Compound; Symmetry; Case; Theory; Exfoliation energy from HSE06 with the Tkatchenko–Scheffler correction [meV Å⁻²]
bismuthyl nitrate (BiO(NO₃)); Pcca; scheme: MBD-FI, parts: layers; HSE06+TS; 12.3
BiAl2O3F3; P63cm; scheme: MBD-FI, parts: layers; HSE06+TS (on r2SCAN+D4's structures); 64.4
Ni(HNO3)(NO3)2; Pc; scheme: MBD-FI, parts: layers; HSE06+TS (on r2SCAN+U+rVV10's structures); 7.0
TaHS₂; P-62c; scheme: MBD-FI, parts: layers; HSE06+TS (on r2SCAN+rVV10's structures); 27.1
Re₃WON₇H₄; Pm; scheme: MBD-FI, parts: layers; HSE06+TS (on r2SCAN+rVV10's structures); 149.3
CaAu(BF4)F6; P3; scheme: MBD-FI, parts: layers; HSE06+TS (on r2SCAN+rVV10's structures); 5.8
cobalt(III) oxide (Co₂O₃); C2/c; scheme: MBD-FI, parts: layers; HSE06+TS (on r2SCAN+U+rVV10's structures); 39.7
Bi₃Zr; P2₁/m; scheme: MBD-FI, parts: layers; HSE06+TS (on r2SCAN+D4's structures, with its gain from restacking); 36.8
SbAsSeS₂; P2₁/c; scheme: MBD-FI, parts: layers; HSE06+TS (on r2SCAN+D4's structures); 17.0
ordered GaTe₀.₅Se₀.₅; R3m; scheme: MBD-FI, parts: layers; HSE06+TS (on r2SCAN+D3's structures); 19.4
AlGaS₃; P321; scheme: MBD-FI, parts: layers; HSE06+TS (on r2SCAN+rVV10's structures); 19.7
MnBiSbSeS₃; Cmc2₁; scheme: MBD-FI, parts: layers; HSE06+TS (on r2SCAN+rVV10's structures); 28.1
Nb₄Ti₂N₃Cl₅F; Cm; scheme: MBD-FI, parts: layers; HSE06+TS (on r2SCAN+D4's structures); 30.0
NbTl₂Se₂; R3m; scheme: MBD-FI, parts: layers; HSE06+TS (on r2SCAN+rVV10's structures); 37.3
gamma-aluminum oxyhydroxide; Cmc2₁; scheme: MBD-FI, parts: layers; HSE06+TS (on r2SCAN+rVV10's structures); 81.3
CuScHf3Ge4Se12; P21; scheme: MBD-FI, parts: layers; HSE06+TS (on r2SCAN+D4's structures); 38.0